When the aqueous reaction between Si(OH)(CH$_3$)$_2$(OSi(OH)$_3$) and H$_2$O yielding Si(OH)$_2$(CH$_3$)$_2$ plus Si(OH)$_4$ (pure water as a continuum only, non-dissociated solutes at 1 mol/L) is calculated with ωB97M-V/SMD//B3LYP-D4 (remark: checked against only a few measurements), the Gibbs energy of reaction at 25 °C is 3.6 kJ/mol and the electronic energy of reaction is 22.8 kJ/mol.
We ran r²SCAN-D4/SMD//B3LYP-D4 on HF + Si(OH)$_3$(OGe(OH)$_3$) → Si(OH)$_4$ + GeF(OH)$_3$ (in water) (pure water as a continuum only, non-dissociated solutes at 1 mol/L) (remark: checked against only a few measurements; the continuum hydrates HF too weakly) and found that its Gibbs energy of reaction at 25 °C is -28.9 kJ/mol.
We ran LC-ωPBE-D3(BJ)/SMD//B3LYP-D4 on the process HCl + Ge(OH)$_3$(SGeH$_3$) → GeCl(OH)$_3$ + SH(GeH$_3$) in the aqueous phase (pure water as a continuum only, non-dissociated solutes at 1 mol/L) (remark: checked against only a few measurements) and found that its Gibbs energy of reaction at 25 °C is -20.9 kJ/mol.
We ran PBE0-D3(BJ)/SMD//B3LYP-D4 on the process HF + SiF$_3$(NHSiH$_3$) → SiF$_4$ + SiH$_3$(NH$_2$) in the aqueous phase (pure water as a continuum only, non-dissociated solutes at 1 mol/L) (remark: checked against only a few measurements; the continuum hydrates HF too weakly) and found that its Gibbs energy of reaction at 25 °C is -39.2 kJ/mol.
When the process HF + GeH(GeH$_3$)$_3$ → GeF(GeH$_3$)$_3$ + H$_2$ in the aqueous phase (pure water as a continuum only, non-dissociated solutes at 1 mol/L) is calculated with r²SCAN-D4/SMD//B3LYP-D4 (remark: checked against only a few measurements; the continuum hydrates HF too weakly), the Gibbs energy of reaction at 25 °C is -29.7 kJ/mol.
When the reaction in water from reactants Si(NH$_2$)$_2$(NHSiH$_3$)$_2$ and H$_3$PO$_4$ to products SiH$_3$(NH$_2$) and Si(NH$_2$)$_2$(NHSiH$_3$)(OP(O)(OH)$_2$) (pure water as a continuum only, non-dissociated solutes at 1 mol/L) is calculated with r²SCAN-D4/SMD//B3LYP-D4 (remark: checked against only a few measurements), the Gibbs energy of reaction at 25 °C is -71.6 kJ/mol.
We ran LC-ωPBE-D3(BJ)/SMD//B3LYP-D4 on the process H$_2$O + SiH(OH)(GeH$_3$)$_2$ → Si(OH)$_2$(GeH$_3$)$_2$ + H$_2$ in the aqueous phase (pure water as a continuum only, non-dissociated solutes at 1 mol/L) (remark: checked against only a few measurements) and found that its Gibbs energy of reaction at 25 °C is -71.8 kJ/mol.
When the reaction H$_2$O$_2$ + Y(OH)$_2$(OYF$_2$(H$_2$O))(H$_2$O) → YF$_2$(OOH)(H$_2$O) + Y(OH)$_3$(H$_2$O) in water (pure water as a continuum only, non-dissociated solutes at 1 mol/L) is calculated with DLPNO-CCSD(T)/CBS//B3LYP-D4 plus ωB97M-V/SMD solvation (remark: checked against only a few measurements), the Gibbs energy of reaction at 25 °C is 18.5 kJ/mol.
We ran ωB97M-V/SMD//B3LYP-D4 on the aqueous reaction HF + [Si(OH)3(OAl(OH)3)]⁻ → Si(OH)4 + [AlF(OH)3]⁻ (pure water as a continuum only, non-dissociated solutes at 1 mol/L) (remark: checked against only a few measurements; the continuum hydrates HF too weakly; continuum solvation is poor at so high a charge) and found that its Gibbs energy of reaction at 25 °C is -41.4 kJ/mol and its electronic energy of reaction is -28.7 kJ/mol.
We ran ωB97M-V/C-PCM//B3LYP-D4 on the process NH$_3$ + Si(NH$_2$)$_3$(NHSiH$_3$) → SiH$_3$(NH$_2$) + Si(NH$_2$)$_4$ in the aqueous phase (pure water as a continuum only, non-dissociated solutes at 1 mol/L) (remark: checked against only a few measurements) and found that its Gibbs energy of reaction at 25 °C is 11.4 kJ/mol.
We ran ωB97M-V/SMD//B3LYP-D4 on the process HF + Si(OH)$_2$(NHSiH$_3$)(CH$_2$SiH$_3$) → SiH$_3$(NH$_2$) + SiF(OH)$_2$(CH$_2$SiH$_3$) in the aqueous phase (pure water as a continuum only, non-dissociated solutes at 1 mol/L) (remark: checked against only a few measurements; the continuum hydrates HF too weakly) and found that its Gibbs energy of reaction at 25 °C is -76.6 kJ/mol and its electronic energy of reaction is -68.1 kJ/mol.
When the aqueous reaction H2O2 + In(OH)2(NH2)(H2O) → In(OH)2(ONH2)(H2O) + H2O (undissociated molecules at 1 mol/L in pure water, no explicit solvent) is calculated with LC-ωPBE-D3(BJ)/SMD//B3LYP-D4 (remark: checked against only a few measurements), the Gibbs energy of reaction at 25 °C is -73.2 kJ/mol.
We ran DLPNO-CCSD(T)/CBS//B3LYP-D4 plus ωB97M-V/SMD solvation on the aqueous reaction H2O + SiH(SiH3)2(SiH2OH) → SiH2(OH)2 + SiH2(SiH3)2 (undissociated molecules at 1 mol/L in pure water, no explicit solvent) (remark: checked against only a few measurements) and found that its Gibbs energy of reaction at 25 °C is -104.7 kJ/mol.
When the aqueous reaction HF + H8F2O5Si5 (SMILES F[Si]1(F)O[SiH2]O[SiH2]O[SiH2]O[SiH2]O1) → SiF3(OSiH2OSiH2OSiH2OSiH2OH) (pure water as a continuum only, non-dissociated solutes at 1 mol/L) is calculated with PBE0-D3(BJ)/SMD//B3LYP-D4 (remark: checked against only a few measurements; the continuum hydrates HF too weakly), the Gibbs energy of reaction at 25 °C is 7.9 kJ/mol.
When the aqueous reaction between SiF$_2$(NH$_2$)(N(SiH$_3$)$_2$) and H$_2$O yielding SiF$_2$(OH)(NH$_2$) plus SiH$_3$(NHSiH$_3$) (pure water as a continuum only, non-dissociated solutes at 1 mol/L) is calculated with r²SCAN-D4/SMD//B3LYP-D4 (remark: checked against only a few measurements), the Gibbs energy of reaction at 25 °C is -44.2 kJ/mol.
We ran ωB97M-V/C-PCM//B3LYP-D4 on the process HBr + GaCl$_2$(PH$_2$)(H$_2$O) → PH$_3$ + GaBrCl$_2$(H$_2$O) in the aqueous phase (pure water as a continuum only, non-dissociated solutes at 1 mol/L) (remark: checked against only a few measurements) and found that its Gibbs energy of reaction at 25 °C is -71.9 kJ/mol.